DFT results

With DFT-PBEsol, we obtain for CdSnCl₆ in R3̄ (remark: without LO-TO splitting) a highest-frequency Γ mode without LO–TO splitting of 304 1/cm.
With MACE-MPA-0 (machine-learned potential), we obtain for Ca₂LuNi₇P₃ in I4̄m2 a lowest optical-branch frequency at the BZ center (negative for an imaginary mode) of 68.41 1/cm.
Calculations on monoclinic Pt₃Si ((001) plane strained biaxially by -1.5%) with HSEsol yield a near-Fermi-level density of states (DOS, window half-width ≈ 0.2 eV) of 0.140 states/eV per atom.
Calculations on CoCu in P3̄m1 (at a pressure of 5 GPa) with DFT-PBEsol yield a lattice parameter along the a axis of 2.458 Å, a c of 12.14 Å, a ρ of 9.607 g/cm3, a mean NN distance of 2.433 Å, a shortest Co nearest-neighbour distance of 2.408 Å and a maximum first-shell bond length around cobalt of 2.499 Å.
With rigid-ion Morse (force field), we obtain for ilmenite-type zinc metagermanate in R3̄ (shear strain of +4.5% between the [11̄00] and [0001] directions) a strain energy of 3.416 meV per atom and a shearing stress (τ) of 2.450 GPa.
Calculations on CaSe₂O₅ (calcium diselenite) in C2/c with DFT-r2SCAN (remark: doubtful: it includes the strain energy of another functional's geometry) yield a formation enthalpy of -1.59 eV atom⁻¹.
With DFT-r2SCAN, we obtain for SrCuFe₂F₈ in Cmmm a net magnetic moment μ of 0.75 μB/atom.
As measured, unstrained Li2ZnTi3O8 (P4332) has a static permittivity of 26.68 (ceramic, microwave frequency, molten-salt powder, sintered at 975 C). Calculations on Li₂ZnTi₃O₈ in P2₁3 ((001) plane strained biaxially by -1.6%) with DFT-PBEsol yield a static dielectric constant of 28.6.
With DFT-PBEsol, we obtain for Tl₄RuO₄ in C2/m a near-Fermi-level density of states (DOS, window half-width ≈ 0.2 eV) of 0.367 states/eV per atom, a spin polarization around the Fermi energy of 77.72 % and a maximum atom-resolved spin moment of 1.371 μB.
With PBEsol+DMFT, we obtain for Rh₈Ni in I4/mmm (at a pressure of 4 GPa) a largest persistent d-electron local moment in the paramagnet of 0.188 μB, a max. instantaneous d moment of 1.319 μB and a QP mass enhancement of 1.293.
As measured, unstrained ZnO (phase not stated) has a band gap of 3.37 eV (bulk literature value). Calculations on ZnO (zinc oxide) in P3m1 (+1.2% axial strain in the [112̄0] direction) with LDA (VWN) yield a theoretical VBM–CBM gap of 0.65 eV.
With PET-OMat-S (machine-learned potential), we obtain for In7N2P2Sb3 in R3m a V/N of 27.1 Å³ per atom.